Simulation summary

| Crystal | Space group | Theory | Theoretical direct band gap [eV] |
|---|---|---|---|
| BiP3 | R3 | PBE0 | 1.752 |